First-principles data

* CH$_3$C(CH$_2$)(O)C(CH)CH$_2$* → CH$_3$C(CH)(O)C(CH)CH$_2$* + H* on Ru(10$\bar{1}$1): harmonic transition-state theory on r²SCAN+rVV10//rev-vdW-DF2 (remark: the same calculation in rev-vdW-DF2 missed its lab check on barriers) log10 k$_f$(200 °C) in s⁻¹ 7.2, log10 k$_f$(300 °C) in s⁻¹ 8.2, log10 k$_f$(400 °C) in s⁻¹ 9.0, log10 of the reverse rate coefficient in s⁻¹ per surface site at 300 °C, for unit coverages of the reacting species 6.7